DFT results

When unstrained AuIn2 (Fm-3m) is measured, the band gap is 0 eV (a metal, no gap).
Q: What does PBEsol give for fluorite-type AuIn₂ (+1.5% uniaxial strain along [110])?
A: The calculated band gap is 0.00 eV.